## MoSiZr [Pnma], (001) facet, slab thickness = 4.1 Å
MACE-MPA-0 (machine-learned potential) results
surface energy σ: 2.37 J/m^2

## Rb2NiBr5 [I4mm], (100) surface, 11.1 Å film
HISS results
remark: doubtful: it includes the strain energy of another functional's geometry
surface energy σ: 0.10 J/m^2

## C₃Hf₂Zr [I4/mmm], (110) facet, slab thickness = 4.6 Å
HSE results
remark: doubtful: it includes the strain energy of another functional's geometry
surface energy σ: 1.86 J/m^2

## Co₄IrRu₂ [R3m], (112̄0) facet, slab thickness = 6.5 Å
GGA-PBEsol results
surface energy σ: 2.90 J/m^2

## CN₃Nb₂V₂ [P3m1], (112̄0) facet, slab thickness = 4.3 Å
GGA-PBEsol results
surface energy σ: 2.94 J/m^2

## PdV [P4/nmm], (100) facet, slab thickness = 4.6 Å
r²SCAN results
surface energy σ: 1.95 J/m^2

## Ca₂SiS₄ (calcium thiosilicate) [Fddd], (010) facet, slab thickness = 11.9 Å
r²SCAN results
surface energy σ: 0.69 J/m^2

## C₃Nb₂Zr₂ [C2/m], (001) facet, slab thickness = 16.0 Å
GGA-PBEsol results
surface energy σ: 2.47 J/m^2

## rock-salt indium(II) selenide [Fm3̄m], (001) facet, slab thickness = 17.4 Å
GGA-PBEsol results
surface energy σ: 0.26 J/m^2

## MgZn₂Zr [Fm3̄m], (110) facet, slab thickness = 20.7 Å
AM05 results
remark: doubtful: it includes the strain energy of another functional's geometry
surface energy σ: 1.56 J/m^2

## MoW₆ [Fmmm], (100) facet, slab thickness = 7.9 Å
r²SCAN results
surface energy σ: 4.09 J/m^2

## SrPtAuAl5 [Imm2], (100) surface, 10.3 Å film
PET-OMAD-S (machine-learned potential) results
surface energy σ: 1.11 J/m^2

## Co₈W [I4/mmm], (001) facet, slab thickness = 5.2 Å
GGA-PBEsol results
surface energy σ: 3.23 J/m^2

## CaCuIn [P6̄2m], (101̄0) facet, slab thickness = 6.4 Å
DFT-LDA results
remark: doubtful: it includes the strain energy of another functional's geometry
surface energy σ: 1.02 J/m^2

## GaPd [P2₁3], (001) facet, slab thickness = 12.2 Å
PET-OMat-S (machine-learned potential) results
surface energy σ: 1.04 J/m^2

## CoNi₅Zn₆ [Cmmm], (010) facet, slab thickness = 5.8 Å
SOGGA results
remark: doubtful: it includes the strain energy of another functional's geometry
surface energy σ: 2.00 J/m^2

## Ag₂CaLi₂P₂ [R3̄m], (101̄1) facet, slab thickness = 10.9 Å
HSE results
remark: doubtful: it includes the strain energy of another functional's geometry
surface energy σ: 0.92 J/m^2

## H₆HfK₂ [P6̄2m], (101̄0) facet, slab thickness = 5.4 Å
WC results
remark: doubtful: it includes the strain energy of another functional's geometry
surface energy σ: 0.42 J/m^2

## ZnAl₂Se₄ (zinc aluminum selenide) [I4̄2m], (101) facet, slab thickness = 14.6 Å
GGA-PBEsol results
surface energy σ: 0.60 J/m^2

## N₄TiZr₃ [I4/mmm], (100) facet, slab thickness = 9.0 Å
PET-OMat-S (machine-learned potential) results
surface energy σ: 1.10 J/m^2

## Cd₂HgS₃ [P3m1], (112̄0) facet, slab thickness = 8.3 Å
Stillinger-Weber (force field) results
surface energy σ: 0.83 J/m^2

## C₂Nb₅ [C2/c], (001) facet, slab thickness = 13.6 Å
GGA-PBEsol results
surface energy σ: 2.66 J/m^2

## Ca3SnSe4 [P4/mmm], (110) surface, 11.8 Å film
r²SCAN results
surface energy σ: 0.36 J/m^2

## LaNiSiN [P4/nmm], (100) surface, 5.7 Å film
BEEF-vdW results
remark: doubtful: it includes the strain energy of another functional's geometry
surface energy σ: 1.55 J/m^2